First-principles data

Crystal  Space group  Theory  Result
CuMn(CO3)2  P21/c  r²SCAN+U  calculated bandgap energy 0.79 eV
Sn  P6/mmm  r²SCAN+rVV10  net magnetization 0.00 μB/atom